r²SCAN gives the (0001) surface of Y6TeO12 (space group R-3) a γ_surf of 0.97 J/m2.
LDA gives a Ni4LaSi(2 0 1) slab (space group Cmmm) (NSP calculation) a γ_surf of 1.93 J/m2.
r²SCAN predicts that a NbTiC(10-12) slab (space group P3m1) has a γ_surf of 2.24 J/m2.
r²SCAN gives an IrNd2(0 1 0) slab (space group Pnma) a γ_surf of 0.91 J/m2.
r²SCAN+rVV10 gives an antiperovskite SnYb3O(1 0 0) slab (space group Pm-3m) a γ_surf of 1.14 J/m2.
r²SCAN+U gives a double perovskite WMnBa2O6(1 1 1) slab (remark: may be polar) a γ_surf of 1.38 J/m2.
r²SCAN gives the (110) surface of NbV2 (space group Fd-3m) a γ_surf of 2.74 J/m2.
r²SCAN gives an IrMg3O6(0001) slab (space group R3) a γ_surf of 1.09 J/m2.
r²SCAN predicts that an InSr2Ge3(0 0 1) slab (space group Pnma) has a γ_surf of 0.67 J/m2.
r²SCAN gives a Pt5Pa(0001) slab (space group P-3m1) a γ_surf of 1.16 J/m2.
r²SCAN predicts that a Sn2ZnCdAs4(1 2 1) slab (space group I-4) has a γ_surf of 0.62 J/m2.
PBEsol predicts that a RhTa3(1 1 0) slab (space group Pm-3n) has a γ_surf of 3.17 J/m2.
r²SCAN+rVV10 gives a Ga4GeAs2Te(1 0 2) slab (space group I-42m) a γ_surf of 0.79 J/m2.
r²SCAN gives a MoP2(0 6 1) slab (space group Cmc21) a γ_surf of 1.73 J/m2.
r²SCAN predicts that a Sn8ZrMg16Ge7P32(1 0 0) slab (space group I-4) has a γ_surf of 1.19 J/m2.
r²SCAN gives the (010) surface of BaPdAs2 (space group Cmcm) a γ_surf of 0.61 J/m2.
r²SCAN+rVV10 predicts that a ZnYCsTe3(0 1 1) slab (space group Cmcm) has a γ_surf of 0.40 J/m2.
r²SCAN gives an Au5Pd6Zr(0 1 0) slab (space group Cmmm) a γ_surf of 1.26 J/m2.
r²SCAN+rVV10 gives a HgPbAg2Se2S2(0 0 1) slab (space group C2) (remark: perhaps lowered by a distortion) a γ_surf of 0.40 J/m2.
r²SCAN gives the (011) surface of HoAu3 (space group Pmmn) a γ_surf of 1.01 J/m2.
r²SCAN predicts that the (110) surface of Cu7Ag (space group Fm-3m) has a γ_surf of 1.58 J/m2.
r²SCAN predicts that an ordered Hg0.5Zn0.5S(1 0 3) slab (space group I-42d) has a γ_surf of 0.49 J/m2.
r²SCAN gives a gamma′-PdFe3N(1 0 0) slab a γ_surf of 1.79 J/m2.
r²SCAN predicts that a Ga2Ni6La3(1 0 0) slab (space group Im-3m) (NSP calculation) has a γ_surf of 1.14 J/m2.